Simulation summary

CsV₃[BP₂O₈(OH)₂]₂·2H₂O [C2/m]
functional: r²SCAN+U
calculated smallest direct gap: 1.35 eV

Y6GeTe5 [C2/m]
functional: r²SCAN+rVV10
minimum Y–Ge interatomic distance: 2.82 Å
minimum Y–Te interatomic distance: 3.06 Å

C₂₈H₂₂Cl₄N₂Pt [P1̄]
functional: r²SCAN+rVV10
2p orbital population per N atom (occupied states): 3.6
occupied N 2p band centre relative to the VBM: -5.68 eV
1s orbital population per H atom (occupied states): 0.7
occupied H 1s band centre relative to the VBM: -5.11 eV
5d orbital population per Pt atom (occupied states): 7.9
occupied Pt 5d band centre relative to the VBM: -4.50 eV

Ca₃UO₆ [P2₁/c]
functional: DFT-r2SCAN
6d orbital population per U atom (occupied states): 1.8
occupied U 6d band centre relative to the VBM: -3.01 eV
5f orbital population per U atom (occupied states): 2.5
occupied U 5f band centre relative to the VBM: -1.66 eV
2p orbital population per O atom (occupied states): 4.9
occupied O 2p band centre relative to the VBM: -1.75 eV

Sr₄Ca₃Rh₂ [C2/m]
functional: DFT-r2SCAN
remark: metallic, and in good metals electrons carry most of the heat
bulk-to-shear modulus ratio: 2.49
P-wave velocity VP: 3.12 km s⁻¹
speed of sound (transverse waves): 1.60 km s⁻¹
Debye sound velocity vD: 1.79 km s⁻¹
Debye temperature (ΘD): 160 K
κL,min: 0.32 W/m·K

BaPtGa₄ [Pmma]
functional: DFT-r2SCAN
real relative permittivity (n² − k²) at 633 nm: -1.2
imaginary dielectric function ε2(633 nm): 22

Nb₂Co₂Ir [P4/mbm]
functional: DFT-r2SCAN
Fermi-level DOS projected onto Nb 4d orbitals (per eV per Nb atom): 0.42
Fermi-level DOS projected onto Co 3d orbitals (per eV per Co atom): 0.33
Fermi-level DOS projected onto Ir 5d orbitals (per eV per Ir atom): 0.23

LaAu₂Zn₅ [Immm]
functional: DFT-r2SCAN
G: 23.1 GPa
Young's modulus of elasticity: 63.9 GPa
Poisson's ratio σ: 0.38
density ρ: 9.56 g/cm^3
bulk modulus −V(∂P/∂V): 89.6 GPa
AU: 1.4

V₅FeSi₂ [P4̄m2]
functional: DFT-r2SCAN
logarithmic volume derivative of the magnetic moment: 8.78
bulk modulus −V(∂P/∂V): 194 GPa

Sc₂Ti₃TaN₆ [C2/m]
functional: DFT-r2SCAN
elastic stiffness C11: 520 GPa
elastic stiffness C12: 143 GPa
elastic stiffness C13: 158 GPa
elastic stiffness C22: 525 GPa
elastic stiffness C23: 161 GPa
elastic stiffness C33: 512 GPa

orthorhombic Tl₃PbBr₅
functional: r²SCAN+SOC
spin splitting ΔEVB: 25 meV

K₂AmTe₃O₁₂ [R3̄m]
functional: DFT-r2SCAN
me*: 5.70 m_0